First-principles data

Within r2SCAN+rVV10, SiI₄ on the bare p(2×2)-reconstructed Ge(100) surface with buckled dimers (molecular adsorption, coverage 0.78 nm⁻²) (remark: partly dissociated, with a bond stretched by over 18%; at best metastable, as a reacted form is lower in r2SCAN+rVV10) is found to have a deformation energy of the surface of 0.82 eV, a deformation energy of the adsorbate of 3.87 eV, an interaction energy of adsorbate and substrate frozen in their adsorbed geometries of -6.41 eV, a nonlocal dispersion contribution to the adsorption energy of -0.60 eV, a ΔZPVE upon adsorption of -0.02 eV and a maximum adsorbate vibrational wavenumber (harmonic approximation) of 322 cm⁻¹. Sb(OEt)3 adsorbed on hydroxylated α-Al2O3(0001), with 15.3 bridging OH per nm² (molecular adsorption, coverage 0.73 nm⁻²) was studied in r2SCAN+rVV10, where its deformation energy of the surface equals 0.21 eV, its deformation energy of the adsorbate equals 0.23 eV, its interaction energy of adsorbate and substrate frozen in their adsorbed geometries equals -1.83 eV and its nonlocal dispersion contribution to the adsorption energy equals -0.58 eV. Within r2SCAN+rVV10, Si(nPr)(OMe)3 adsorbed on α-cristobalite SiO2(101) with 4.9 single silanols per nm² (coverage 0.61 per nm², intact) is found to have a deformation energy of the surface of 0.37 eV, a deformation energy of the adsorbate of 0.11 eV, an interaction energy of adsorbate and substrate frozen in their adsorbed geometries of -1.62 eV and a nonlocal dispersion contribution to the adsorption energy of -0.43 eV. Ti(OiPr)4 adsorbed on hydroxylated monoclinic HfO2(-111), with 2.3 terminal OH and 2.3 bridging OH per nm² (molecular adsorption, coverage 0.57 nm⁻²) was studied in r2SCAN+rVV10, where its deformation energy of the surface equals 1.25 eV, its deformation energy of the adsorbate equals 2.02 eV, its interaction energy of adsorbate and substrate frozen in their adsorbed geometries equals -6.66 eV and its nonlocal dispersion contribution to the adsorption energy equals -1.20 eV. EtSH adsorbed on bare monoclinic WO3(001) (molecular adsorption, coverage 0.92 nm⁻²) was studied in r2SCAN+rVV10, where its deformation energy of the surface equals 0.19 eV, its deformation energy of the adsorbate equals 0.01 eV, its interaction energy of adsorbate and substrate frozen in their adsorbed geometries equals -1.34 eV and its nonlocal dispersion contribution to the adsorption energy equals -0.34 eV. Within r2SCAN+rVV10, HfCl4 adsorbed on Si(100)-(2×1), with one F on each dimer atom (coverage 0.85 per nm², intact) (remark: at best metastable, as a reacted form is lower in r2SCAN+rVV10) is found to have a deformation energy of the surface of 0.13 eV, a deformation energy of the adsorbate of 0.11 eV, an interaction energy of adsorbate and substrate frozen in their adsorbed geometries of -0.88 eV, a nonlocal dispersion contribution to the adsorption energy of -0.46 eV, a ΔZPVE upon adsorption of 0.02 eV and a maximum adsorbate vibrational wavenumber (harmonic approximation) of 394 cm⁻¹. Within r2SCAN+rVV10, the B₂H₆ adsorption complex on fully NH-terminated TiN(111), the NH sitting in the following N layer positions (molecular adsorption, coverage 1.08 nm⁻²) (remark: an idealized termination) is found to have a deformation energy of the surface of 0.03 eV, a deformation energy of the adsorbate of 0.00 eV, an interaction energy of adsorbate and substrate frozen in their adsorbed geometries of -0.33 eV and a nonlocal dispersion contribution to the adsorption energy of -0.20 eV. Within r2SCAN+rVV10, aniline adsorbed on bare β-Si3N4(0001) (molecular adsorption, coverage 0.67 nm⁻²) (remark: the surface is metastable, as it has a lower form) is found to have a deformation energy of the surface of 2.10 eV, a deformation energy of the adsorbate of 5.16 eV, an interaction energy of adsorbate and substrate frozen in their adsorbed geometries of -11.42 eV and a nonlocal dispersion contribution to the adsorption energy of -0.59 eV. Within r2SCAN+rVV10, ZnEt2 adsorbed on Si0.5Ge0.5(100), with OH on each dimer's Si and H on its Ge, on alternate sides of the row (molecular adsorption, coverage 0.82 nm⁻²) (remark: one random arrangement of the alloy; at best metastable, as a reacted form is lower in r2SCAN+rVV10) is found to have a deformation energy of the surface of 0.07 eV, a deformation energy of the adsorbate of 0.06 eV, an interaction energy of adsorbate and substrate frozen in their adsorbed geometries of -0.98 eV and a nonlocal dispersion contribution to the adsorption energy of -0.37 eV. HCl adsorbed on Ru(0001)-(2×2)-O with 0.25 ML O in hcp hollows (molecular adsorption, coverage 0.99 nm⁻²) was studied in r2SCAN+rVV10 (remark: at best metastable, as a reacted form is lower in r2SCAN+rVV10), where its deformation energy of the surface equals 0.05 eV, its deformation energy of the adsorbate equals 0.02 eV, its interaction energy of adsorbate and substrate frozen in their adsorbed geometries equals -0.81 eV, its nonlocal dispersion contribution to the adsorption energy equals -0.22 eV, its ΔZPVE upon adsorption equals 0.05 eV and its maximum adsorbate vibrational wavenumber (harmonic approximation) equals 2489 cm⁻¹. Within r2SCAN+rVV10, SiH(NMe2)3 adsorbed on hydroxylated anatase TiO2(001), with 4.7 terminal OH per nm² (molecular adsorption, coverage 0.78 nm⁻²) (remark: the real surface's reconstruction is left out; at best metastable, as a reacted form is lower in r2SCAN+rVV10) is found to have a deformation energy of the surface of 0.58 eV, a deformation energy of the adsorbate of 0.49 eV, an interaction energy of adsorbate and substrate frozen in their adsorbed geometries of -2.09 eV and a nonlocal dispersion contribution to the adsorption energy of -0.67 eV. Within r2SCAN+rVV10, BMe3 adsorbed on bare Ir(111) (coverage 0.98 per nm², intact) (remark: at best metastable, as a reacted form is lower in r2SCAN+rVV10) is found to have a deformation energy of the surface of 0.28 eV, a deformation energy of the adsorbate of 1.39 eV, an interaction energy of adsorbate and substrate frozen in their adsorbed geometries of -2.27 eV and a nonlocal dispersion contribution to the adsorption energy of -0.64 eV.